First-principles data

Compound  Case  Functional  Remark  Result
amorphous In-Zn oxide (In:Zn = 1:3)  O atom (bonded to 1 In and 3 Zn; 2.82 Å from the defect) at interstitial H (charge -1; as a hydroxyl; nearest metals In at 2.4 Å, Zn at 2.5 Å, Zn at 2.6 Å, Zn at 2.8 Å and Zn at 2.9 Å)  r²SCAN  such values missed their lab check; a learned potential made the glass; it may ionize in a larger cell; metals trap two of the electrons, and in HSE06 such forms are almost never as stable as charge +1; includes a lasting rearrangement of the glass  quadrupole coupling C_Q of ¹⁷O 1.28 MHz; field-gradient asymmetry η 0.56
a-In–Ga–Zn–O with cation ratio In:Ga:Zn = 1:4:1  O atom (bonded to 1 In and 2 Ga at 1.82 to 2.07 Å), pristine structure from quench run 1  HSE06 on r2SCAN geometries  such values missed their lab check; a learned potential made the glass  quadrupole coupling C_Q of ¹⁷O 6.61 MHz
amorphous In-Ga-Zn oxide (In:Ga:Zn = 5:1:6)  O atom (bonded to 2 In and 2 Zn; to 3 In and 1 Zn without the defect; 2.99 Å from the defect) at an O vacancy holding two H (charge +2; as one H on metal and a hydroxyl; the missing O was bonded to 1 In and 3 Zn; nearest metals Zn at 1.8 Å, In at 2.0 Å, Zn at 2.4 Å, Zn at 2.4 Å and In at 3.6 Å)  LAK on r2SCAN geometries  such values missed their lab check; a learned potential made the glass; includes a lasting rearrangement of the glass  quadrupole coupling C_Q of ¹⁷O -1.68 MHz
Ga2O3 in the amorphous state  O atom (bonded to 3 Ga; 2.52 Å from the defect) at an O vacancy (charge +2; the missing O was bonded to 3 Ga; nearest metals Ga at 2.6 Å, Ga at 2.8 Å, Ga at 2.8 Å, Ga at 3.0 Å and Ga at 3.2 Å)  LAK on r2SCAN geometries  such values missed their lab check; a learned potential made the glass  quadrupole coupling C_Q of ¹⁷O 5.74 MHz
amorphous In-Ga-Zn oxide (In:Ga:Zn = 1:1:2)  O atom (bonded to 1 In, 1 Ga and 1 Zn; 3.07 Å from the defect) at an O vacancy holding two H (charge +2; as one H on metal and a hydroxyl; the missing O was bonded to 3 In and 1 Zn; nearest metals Zn at 1.9 Å, In at 2.0 Å, In at 2.3 Å, In at 2.9 Å and Zn at 3.7 Å)  LAK on r2SCAN geometries  such values missed their lab check; a learned potential made the glass  quadrupole coupling C_Q of ¹⁷O 5.49 MHz
InGaZnO4 (amorphous, quench rate = 270 K/ps)  O atom (bonded to 2 In and 1 Zn; 2.90 Å from the defect) (the higher in coupling of 2 such) at an O vacancy (charge 0; the missing O was bonded to 1 In, 2 Ga and 1 Zn; nearest metals In at 1.2 Å, Ga at 1.7 Å, Ga at 2.3 Å, Zn at 2.6 Å and In at 3.6 Å)  LAK on r2SCAN geometries  such values missed their lab check; a learned potential made the glass  quadrupole coupling C_Q of ¹⁷O 5.80 MHz
a-In–Ga–Zn–O with cation ratio In:Ga:Zn = 3:1:2  O atom (bonded to 3 In and 1 Zn; 3.02 Å from the defect) at an O vacancy holding two H (charge 0; as two H on metals; the missing O was bonded to 2 In and 1 Ga; nearest metals In at 1.8 Å, Ga at 2.1 Å, In at 2.4 Å, Ga at 3.1 Å and Zn at 3.4 Å)  HSE06 on r2SCAN geometries  such values missed their lab check; a learned potential made the glass; includes a lasting rearrangement of the glass  quadrupole coupling C_Q of ¹⁷O -2.77 MHz
amorphous In-Ga-Zn oxide (In:Ga:Zn = 4:2:3)  O atom (bonded to 1 Ga and 2 Zn; to 1 Ga and 3 Zn without the defect; 3.10 Å from the defect) at an O vacancy holding one H (charge +1; as H on metal; the missing O was bonded to 1 In, 1 Ga and 1 Zn; nearest metals Ga at 2.0 Å, Zn at 2.0 Å, In at 2.2 Å, In at 3.2 Å and In at 3.3 Å)  HSE06 on r2SCAN geometries  such values missed their lab check; a learned potential made the glass; includes a lasting rearrangement of the glass  quadrupole coupling C_Q of ¹⁷O 4.69 MHz
amorphous In-Ga-O with In:Ga = 2:1  O atom (bonded to 1 In and 2 Ga; 3.28 Å from the defect) at an O vacancy (charge 0; the missing O was bonded to 2 In and 1 Ga; nearest metals In at 1.5 Å, In at 1.8 Å, Ga at 1.9 Å, Ga at 3.5 Å and In at 3.6 Å)  r²SCAN  such values missed their lab check; a learned potential made the glass  quadrupole coupling C_Q of ¹⁷O 5.51 MHz; field-gradient asymmetry η 0.06
a-In–Ga–Zn–O with cation ratio In:Ga:Zn = 1:3:6  O atom (bonded to 4 Zn; 3.03 Å from the defect) at an O vacancy holding two H (charge +2; as one H on metal and a hydroxyl; the missing O was bonded to 1 In, 1 Ga and 2 Zn; nearest metals Ga at 1.9 Å, Zn at 2.0 Å, Zn at 2.2 Å, In at 3.1 Å and Ga at 3.5 Å)  HSE06 on r2SCAN geometries  such values missed their lab check; a learned potential made the glass  quadrupole coupling C_Q of ¹⁷O -0.92 MHz
a-In–Ga–Zn–O with cation ratio In:Ga:Zn = 5:1:3  O atom (bonded to 4 In; 3.55 Å from the defect) at interstitial H (charge +1; as a hydroxyl; nearest metals Zn at 2.3 Å, In at 2.6 Å, In at 2.7 Å, In at 2.8 Å and In at 2.9 Å)  LAK on r2SCAN geometries  such values missed their lab check; a learned potential made the glass; the sign means little, as η is near 1  quadrupole coupling C_Q of ¹⁷O 1.84 MHz
In2O3 in the amorphous state  O atom (bonded to 3 In; 3.39 Å from the defect) at interstitial H (charge -1; as a hydroxyl; nearest metals In at 2.2 Å, In at 2.4 Å, In at 2.5 Å, In at 3.0 Å and In at 3.4 Å)  LAK on r2SCAN geometries  such values missed their lab check; a learned potential made the glass; it may ionize in a larger cell; metals trap two of the electrons, and in HSE06 such forms are almost never as stable as charge +1  quadrupole coupling C_Q of ¹⁷O 3.54 MHz
amorphous In-Ga oxide (In:Ga = 1:1)  O atom (bonded to 4 In; 3.95 Å from the defect) at an O vacancy (charge 0; the missing O was bonded to 2 In and 1 Ga; nearest metals In at 1.6 Å, In at 1.8 Å, Ga at 2.2 Å, Ga at 3.6 Å and Ga at 3.7 Å)  HSE06 on r2SCAN geometries  such values missed their lab check; a learned potential made the glass  quadrupole coupling C_Q of ¹⁷O 3.25 MHz
amorphous Ga-Zn oxide (Ga:Zn = 5:1)  O atom (bonded to 3 Ga; 3.39 Å from the defect) (the lower in coupling of 2 such) at an O vacancy (charge +2; the missing O was bonded to 2 Ga and 1 Zn; nearest metals Ga at 2.0 Å, Zn at 2.4 Å, Ga at 2.9 Å, Ga at 3.0 Å and Ga at 3.1 Å)  HSE06 on r2SCAN geometries  such values missed their lab check; a learned potential made the glass; includes a lasting rearrangement of the glass  quadrupole coupling C_Q of ¹⁷O 6.14 MHz
amorphous In-Ga-Zn oxide (In:Ga:Zn = 4:1:1)  O atom (bonded to 2 In and 1 Ga at 1.92 to 2.07 Å), defect-free, quenched sample 4  HSE06 on r2SCAN geometries  such values missed their lab check; a learned potential made the glass  quadrupole coupling C_Q of ¹⁷O 4.70 MHz
amorphous Ga-Zn oxide (Ga:Zn = 1:2)  O atom (bonded to 1 Ga and 3 Zn; 3.19 Å from the defect) at an O vacancy holding one H (charge -1; as H on metal; the missing O was bonded to 2 Ga and 1 Zn; nearest metals Zn at 1.6 Å, Ga at 1.8 Å, Zn at 3.0 Å, Ga at 3.2 Å and Zn at 3.3 Å)  LAK on r2SCAN geometries  such values missed their lab check; a learned potential made the glass; metals trap two of the electrons, and in HSE06 such forms are almost never as stable as charge +1  quadrupole coupling C_Q of ¹⁷O 2.99 MHz
amorphous In-Ga-O with In:Ga = 3:1  O atom (bonded to 2 In and 1 Ga; 2.90 Å from the defect) at an O vacancy (charge +2; the missing O was bonded to 3 In and 1 Ga; nearest metals In at 2.2 Å, Ga at 2.3 Å, In at 2.3 Å, In at 2.8 Å and Ga at 3.1 Å)  LAK on r2SCAN geometries  such values missed their lab check; a learned potential made the glass  quadrupole coupling C_Q of ¹⁷O 5.14 MHz
amorphous Ga-Zn-O with Ga:Zn = 1:1  O atom (bonded to 2 Ga and 1 Zn; 2.89 Å from the defect) at an O vacancy holding two H (charge 0; as two H on metals; the missing O was bonded to 2 Ga and 2 Zn; nearest metals Ga at 1.9 Å, Zn at 2.3 Å, Zn at 2.7 Å, Zn at 3.0 Å and Ga at 3.0 Å)  HSE06 on r2SCAN geometries  such values missed their lab check; a learned potential made the glass  quadrupole coupling C_Q of ¹⁷O 5.42 MHz
a-In–Ga–Zn–O with cation ratio In:Ga:Zn = 2:3:1  O atom (bonded to 3 Ga at 1.85 to 1.93 Å), pristine structure from quench run 2  LAK on r2SCAN geometries  such values missed their lab check; a learned potential made the glass  quadrupole coupling C_Q of ¹⁷O 4.47 MHz
amorphous In-Ga-O with In:Ga = 1:2  O atom (bonded to 1 In and 3 Ga at 1.87 to 2.53 Å), pristine structure from quench run 1  LAK on r2SCAN geometries  such values missed their lab check; a learned potential made the glass  quadrupole coupling C_Q of ¹⁷O 3.82 MHz
a-In–Ga–Zn–O with cation ratio In:Ga:Zn = 2:1:1  O atom (bonded to 3 In and 1 Ga; 2.67 Å from the defect) at interstitial H (charge -1; as a hydroxyl; nearest metals In at 2.6 Å, Zn at 2.6 Å, In at 2.6 Å, In at 2.6 Å and Zn at 2.7 Å)  HSE06 on r2SCAN geometries  such values missed their lab check; a learned potential made the glass; it may ionize in a larger cell; metals trap two of the electrons, and in HSE06 such forms are almost never as stable as charge +1  quadrupole coupling C_Q of ¹⁷O 3.16 MHz
amorphous In-Ga-Zn oxide (In:Ga:Zn = 1:2:1)  O atom (bonded to 1 In, 1 Ga and 2 Zn; 3.42 Å from the defect) at an O vacancy holding one H (charge -1; as H on metal; the missing O was bonded to 1 In, 2 Ga and 1 Zn; nearest metals Ga at 1.8 Å, In at 2.0 Å, In at 2.2 Å, Zn at 2.5 Å and In at 3.2 Å)  HSE06 on r2SCAN geometries  such values missed their lab check; a learned potential made the glass; the structure isn't a minimum in HSE06; metals trap two of the electrons, and in HSE06 such forms are almost never as stable as charge +1  quadrupole coupling C_Q of ¹⁷O 1.29 MHz
a-In–Ga–Zn–O with cation ratio In:Ga:Zn = 1:3:2  O atom (bonded to 1 In, 1 Ga and 1 Zn; to 1 In, 2 Ga and 1 Zn without the defect; 3.15 Å from the defect) at an O vacancy holding one H (charge -1; as H on metal; the missing O was bonded to 1 In, 1 Ga and 1 Zn; nearest metals Zn at 1.5 Å, Ga at 1.6 Å, In at 2.4 Å, Ga at 3.1 Å and Zn at 3.3 Å)  LAK on r2SCAN geometries  such values missed their lab check; a learned potential made the glass; the structure isn't a minimum in HSE06; metals trap two of the electrons, and in HSE06 such forms are almost never as stable as charge +1  quadrupole coupling C_Q of ¹⁷O -3.06 MHz
a-In–Ga–Zn–O with cation ratio In:Ga:Zn = 2:2:1  O atom (bonded to 3 In and 1 Ga at 1.90 to 2.29 Å), pristine structure from quench run 3  HSE06 on r2SCAN geometries  such values missed their lab check; a learned potential made the glass  quadrupole coupling C_Q of ¹⁷O -1.50 MHz